Simulation summary

RbLiTaNbO₆ (space group R3, #146), on the lattice of KLiTaNbO6 by HSE06@PBE → computed smallest direct gap 4.552 eV
G-phase Ti₆Ni₁₆Ge₇ by PBE → lattice constant a 11.38 Å; vs observed: a = 11.47 Å (Mg6Cu16Si7 type)